{"formula": "rhombohedral In₂O₃(0001) surface", "case": "9.8-Å-thick slab", "xc": "GGA-PBE", "surface energy [J/m2]": 1.03}
{"formula": "ScCuSi(101̄0) surface", "sg": "P6̄2m, no. 189", "case": "16.4-Å-thick slab", "xc": "PW91", "density of states within about 0.2 eV of the Fermi level [states/eV per atom]": 0.273}
{"formula": "ZrTiN₂(110) surface", "sg": "P4/mmm, no. 123", "case": "4.4-Å-thick slab", "xc": "GGA-PBEsol", "work function [eV]": 2.56}
{"formula": "MgHf₂O₅(001) surface", "sg": "Cmcm, no. 63", "case": "5.2-Å-thick slab", "xc": "GGA-PBEsol", "electron affinity [eV]": 2.20}
{"formula": "ScInN₂", "sg": "P4/mmm, no. 123", "case": "neutral point defect V_N (next to 4 In and 2 Sc), 32-atom supercell, referenced to the pure elements", "xc": "PET-OMat-S (machine-learned potential)", "defect formation energy [eV]": 1.51}
{"formula": "NbMo(100) surface", "sg": "Cmmm, no. 65", "case": "8.1-Å-thick slab", "xc": "PET-MAD-S 1.6 (machine-learned potential)", "surface energy [J/m2]": 2.93}
{"formula": "In3P2As", "sg": "I-4m2", "xc": "GGA-PBE", "remark": "without LO-TO splitting", "top optical phonon [cm-1]": 304}
{"formula": "K₄ZnPAs", "sg": "R3m, no. 160", "xc": "GGA-PBEsol", "remark": "without LO-TO splitting", "top optical phonon [cm-1]": 395}